Computed values

Compound & Symmetry & System & Theory & Calculated band-gap energy [eV] \\
\hline
ordered NbS$_{0.25}$Se$_{1.75}$ & P3m1 & -2% biaxial strain in the (0001) plane & DFT-LDA & 0.00 \\